Computed values

According to r2SCAN, a Zn atom (bonded to 4 O; 3.02 Å from the defect) at interstitial H (charge -1; as a hydroxyl; nearest metals Ga at 2.3 Å, Zn at 2.5 Å, Ga at 2.5 Å, Ga at 2.8 Å and Zn at 3.0 Å) in amorphous In-Ga-Zn oxide (In:Ga:Zn = 1:1:2) (remark: not checked against measurements; a learned potential made the glass; metals trap two of the electrons, and in HSE06 such forms are almost never as stable as charge +1; includes a lasting rearrangement of the glass; without the cell's charged background, about 0.2 eV higher per unit of positive charge; with the core hole its sign may differ) has an initial-state Zn 1s binding-energy shift (relative to its element's mean in the defect-free film) of -0.01 eV and an initial-state Zn 1s binding-energy shift (relative to the same atom without the defect) of -0.14 eV. According to r2SCAN, a Zn atom (bonded to 4 O; 3.91 Å from the defect) at interstitial H (charge -1; as H on metal; nearest metals Zn at 1.6 Å, Zn at 1.7 Å, Zn at 2.0 Å, Zn at 2.6 Å and Zn at 3.4 Å) in a-In-Zn-O (cation ratio In:Zn = 1:3) (remark: not checked against measurements; a learned potential made the glass; usually not the lowest form at this charge; without the cell's charged background, about 0.2 eV higher per unit of positive charge; with the core hole its sign may differ) has an initial-state Zn 1s binding-energy shift (relative to its element's mean in the defect-free film) of 0.27 eV and an initial-state Zn 1s binding-energy shift (relative to the same atom without the defect) of 0.13 eV. At the r2SCAN level, a Zn atom (bonded to 4 O; to 5 O without the defect; 2.29 Å from the defect) at interstitial H (charge -1; as a hydroxyl; nearest metals Zn at 2.3 Å, Zn at 2.3 Å, Zn at 2.5 Å, Zn at 2.5 Å and In at 2.6 Å) in amorphous In-Zn oxide (In:Zn = 1:5) (remark: not checked against measurements; a learned potential made the glass; it may ionize in a larger cell; metals trap two of the electrons, and in HSE06 such forms are almost never as stable as charge +1; without the cell's charged background, about 0.2 eV higher per unit of positive charge; with the core hole its sign may differ) shows an initial-state Zn 1s binding-energy shift (relative to its element's mean in the defect-free film) of -0.10 eV and an initial-state Zn 1s binding-energy shift (relative to the same atom without the defect) of 0.18 eV. At the r2SCAN level, a Zn atom (bonded to 4 O; 2.45 Å from the defect) at interstitial H (charge -1; as a hydroxyl; nearest metals Ga at 2.4 Å, Zn at 2.4 Å, Zn at 2.8 Å, Zn at 3.0 Å and Zn at 3.1 Å) in a-Ga-Zn-O (cation ratio Ga:Zn = 1:5) (remark: not checked against measurements; a learned potential made the glass; metals trap two of the electrons, and in HSE06 such forms are almost never as stable as charge +1; includes a lasting rearrangement of the glass; without the cell's charged background, about 0.2 eV higher per unit of positive charge; with the core hole its sign may differ) shows an initial-state Zn 1s binding-energy shift (relative to its element's mean in the defect-free film) of -0.02 eV and an initial-state Zn 1s binding-energy shift (relative to the same atom without the defect) of -0.16 eV. At the r2SCAN level, a Zn atom (bonded to 5 O; to 4 O without the defect; 2.54 Å from the defect) at an O vacancy holding two H (charge +2; as one H on metal and a hydroxyl; the missing O was bonded to 2 Ga and 1 Zn; nearest metals Ga at 1.9 Å, Ga at 1.9 Å, Ga at 3.5 Å, Zn at 3.8 Å and Ga at 3.8 Å) in a-Ga-Zn-O (cation ratio Ga:Zn = 1:1) (remark: not checked against measurements; a learned potential made the glass; includes a lasting rearrangement of the glass; without the cell's charged background, about 0.2 eV higher per unit of positive charge; with the core hole its sign may differ) shows an initial-state Zn 1s binding-energy shift (relative to its element's mean in the defect-free film) of 0.37 eV and an initial-state Zn 1s binding-energy shift (relative to the same atom without the defect) of 0.41 eV. At the r2SCAN level, a Zn atom (bonded to 4 O; 2.69 Å from the defect) at interstitial H (charge -1; as a hydroxyl; nearest metals Zn at 2.5 Å, In at 2.6 Å, In at 2.6 Å, Zn at 2.7 Å and In at 2.9 Å) in a-In-Zn-O (cation ratio In:Zn = 2:1) (remark: not checked against measurements; a learned potential made the glass; it may ionize in a larger cell; metals trap two of the electrons, and in HSE06 such forms are almost never as stable as charge +1; includes a lasting rearrangement of the glass; without the cell's charged background, about 0.2 eV higher per unit of positive charge; with the core hole its sign may differ) shows an initial-state Zn 1s binding-energy shift (relative to its element's mean in the defect-free film) of 0.06 eV and an initial-state Zn 1s binding-energy shift (relative to the same atom without the defect) of 0.26 eV. At the r2SCAN level, a Zn atom (neighbours O at 1.96, 2.02, 2.03 and 2.29 Å; H at 1.84 Å; nearest metal Ga at 2.88 Å; 1.77 Å from the defect) at an O vacancy holding one H (charge +1; as H on metal; the missing O was bonded to 1 In, 2 Ga and 1 Zn; nearest metals Ga at 1.8 Å, Zn at 1.8 Å, In at 2.2 Å, Ga at 2.9 Å and In at 3.7 Å) in a-In–Ga–Zn–O with cation ratio In:Ga:Zn = 2:1:1 (remark: not checked against measurements; a learned potential made the glass; without the cell's charged background, about 0.2 eV higher per unit of positive charge; with the core hole its sign may differ) shows an initial-state Zn 1s binding-energy shift (relative to its element's mean in the defect-free film) of 0.61 eV and an initial-state Zn 1s binding-energy shift (relative to the same atom without the defect) of 0.28 eV. At the r2SCAN level, a Zn atom (bonded to 4 O; 3.03 Å from the defect) at an O vacancy holding two H (charge +2; as one H on metal and a hydroxyl; the missing O was bonded to 3 Ga; nearest metals Ga at 1.9 Å, Ga at 2.0 Å, Ga at 2.1 Å, Zn at 3.0 Å and Ga at 3.1 Å) in a-Ga-Zn-O (cation ratio Ga:Zn = 5:1) (remark: not checked against measurements; a learned potential made the glass; without the cell's charged background, about 0.2 eV higher per unit of positive charge; with the core hole its sign may differ) shows an initial-state Zn 1s binding-energy shift (relative to its element's mean in the defect-free film) of 0.11 eV and an initial-state Zn 1s binding-energy shift (relative to the same atom without the defect) of 0.04 eV.